First-principles data

| Crystal | Case | Theory | Remark | σ_surf along the 5.21 Å cell vector (tension-positive convention) [N/m] | Tension-positive surface stress at right angles to the cell's 5.21 Å side [N/m] | Absolute shear surface stress along the 5.21 Å lattice vector [N/m] |
|---|---|---|---|---|---|---|
| a free-standing (100) film of 6 cation layers cut from non-polar orthorhombic (Pbcn) Hf0.5Zr0.5O2 | indexed on a 4.9 × 5.7 × 5.2 Å cell, Hf and Zr in alternate planes, with 1 × (O replaced by 2 F) on each face per 30 Å² cell | r2SCAN+rVV10 | not checked against measurements | -0.83 | 0.19 | 0.54 |